Calculations on an O atom (bonded to 2 Ga and 1 Zn; 3.84 Å from the defect) at an O vacancy holding two H (charge +2; as one H on metal and a hydroxyl; the missing O was bonded to 2 Ga and 2 Zn; nearest metals Ga at 1.9 Å, Zn at 1.9 Å, Ga at 2.4 Å, Zn at 2.5 Å and Zn at 3.3 Å) in amorphous ternary oxide containing gallium and zinc in a mole ratio of 2 to 1 with r²SCAN (remark: such values missed their lab check; a learned potential made the glass; the sign means little, as η is near 1) yield a quadrupole coupling C_Q of ¹⁷O of 4.69 MHz and a field-gradient asymmetry η of 0.90.
Calculations on an O atom (bonded to 3 Ga at 1.80 to 1.95 Å) in amorphous In-Ga-Zn-O (In:Ga:Zn = 2:3:1) (quenched, defect-free, sample ID 5) with r²SCAN (remark: such values missed their lab check; a learned potential made the glass) yield a quadrupole coupling C_Q of ¹⁷O of 4.97 MHz and a field-gradient asymmetry η of 0.29.
Calculations on Br migration by the interstitial mechanism in IrAl in Pm-3m (at the highest saddle for diffusion in three dimensions, Br next to 4 Al and 2 Ir) with r²SCAN (remark: the real crystal is probably full of vacancies, unlike this ideal one; rough, from a coarse k-mesh) yield a relaxation volume of 34.8 Å³.
Calculations on interstitial Bi in amorphous Ni₅₅W₄₅ (optimized from starting points in the largest free-volume pockets, avg. over sites) with r²SCAN (remark: a learned potential made the glass) yield a Bader charge of Bi (at the easiest hop's saddle) of 0.07 e, a Bader volume of Bi (at the easiest hop's saddle) of 18.8 Å³, a magnetic moment of Bi (at the easiest hop's saddle) of 0 μB and a distance from Bi to its nearest atom (at the easiest hop's saddle) of 2.43 Å.
With r2SCAN+rVV10, we obtain for the reaction AlMe3 → AlMe2* + Me* (dissociative adsorption) on bare Re(0001) (1.05 nm² cell) a Bader charge of the reacting Al atom at the transition state of 2.25 e and a Bader charge of the reacting C atom at the transition state of -0.51 e.
Calculations on the band of the Si-O stretch of OH bonded to Si (mixed with the motion of the slab's own bonds; the higher in wavenumber of 2 such; one mode per cell) at the reacting site after the step O-HfCl3* + iPrOH → O-HfCl2(OiPr)* + HCl (earlier: HfCl4 binds at O-H and loses Cl as HCl) on α-cristobalite SiO₂(101) surface with 4.9 single silanol groups per nm² (cell area 1.6 nm²) with r2SCAN+rVV10 (remark: the product may have lower forms) yield a mean length of the stretching bonds of 1.614 Å, a Cartesian force constant between the bond's two atoms (along the bond) of 29.2 eV/Å² and a share of the named motion in the band of 77 %.
Calculations on P6_3mc ZnO with a substitutional Lu_Zn concentration of 5.9×10²⁰ cm⁻³ (1.39% of Zn sites) (periodically doped with neutral impurities, r2SCAN cell parameters from before doping, excluding SOC) with LAK on r2SCAN geometries (remark: the same calculation in HSE06 missed its lab check) yield an optical effective mass along c (undoped host with as many electrons in rigid bands) of 0.389 m_e and an optical effective mass perpendicular to c (undoped host with as many electrons in rigid bands) of 0.403 m_e.
With PBE0-D3(BJ)/SMD//B3LYP-D4, we obtain for the aqueous cleavage of the Ge-Ge bond of Ge(OGeH3)2(GeH3)-GeH3 (a cluster model of germanium under its native oxide) by water (extra explicit H2O: 3, medium: pure water, mechanism: associative) (remark: this method missed its lab check; ωB97M-V's barriers for Ge and SiGe are far above those from measured etch rates) a Gibbs energy barrier at 25 °C (largest rise from the reactants or any minimum reached first) of 133.5 kJ/mol and a log10 of the Eyring rate per bond in s⁻¹ (25 °C, in pure water) of -10.6.
Calculations on Te substituting for Sb at the Sb core of a 30° Shockley partial in AlSb in #216 (Burgers vector 1/6⟨112⟩, line along ⟨110⟩, glide plane (111), core structure: glide set, with its core atoms paired along the line, one defect per 17.5 Å of line) with HSE06 on r2SCAN geometries (remark: the same calculation in r2SCAN missed its lab check in Si; the core shifts or is rebuilt, so it depends on the defects' spacing; includes the potential of a charged line, which depends on the cell) yield a binding energy to the dislocation (positive if they attract, Fermi level at mid-gap, charge -1 at the core and +1 in the bulk) of 0.84 eV and a binding energy to the dislocation (positive if they attract, charge +1) of -0.04 eV.
Calculations on the reaction Si-O + CH3OH → Si-OCH3 + H-O of one molecule with one Si-O bond in organosilicate glass (SiCOH) with one methyl group to each Si (modelled as Si22C22O33H66) (at one 1.63 Å bond picked for a low product, with the attacked Si bonded to 4 O, and the leaving O to 2 Si at an angle of 128° to the bond) with PBE0-D3(BJ) on r2SCAN+rVV10 geometries (remark: not checked against measurements; the glass is a bond-switching model) yield an energy of the molecule beside the bond before it reacts (relative to the free gas and the empty glass) of 0.01 eV.
Calculations on a single germanium vacancy near the boundary between SiO₂ and (001) Si₀.₅Ge₀.₅ pseudomorphically strained to silicon (at a depth of 4.9 Å in the Si₀.₅Ge₀.₅ from interface 2, with 2 Ge + 2 Si as nearest neighbors) with r²SCAN (remark: one site in one model; not converged with the cell's size; the same calculation in HSE06 missed its lab check) yield an effective correlation energy U (charge +1) of 0.34 eV and an effective correlation energy U (charge 0) of 0.29 eV.
Calculations on the reaction MoH2(Cp)* → MoH2* + (Cp)* on Si-terminated Mo5Si3(110) with harmonic transition-state theory on optB88-vdW//rev-vdW-DF2 (remark: the same calculation in rev-vdW-DF2 missed its lab check on barriers; the saddle has no imaginary mode on a rigid slab; the barrier may be far too high, as the path may not begin at the reactant's lowest pose) yield a log10 of the forward rate constant in s⁻¹ (200 °C) of -11.6, a log10 of the forward rate constant in s⁻¹ (300 °C) of -7.3, a log10 of the forward rate constant in s⁻¹ (400 °C) of -4.3 and a log10 of the backward rate constant in s⁻¹ (300 °C, per site at unit coverages) of 11.2.